Simulation summary

Q: What does RPBE give for the ScNiAs(210) surface (Pnma)?
A: The adsorption energy of N by RPBE is 0.45 eV.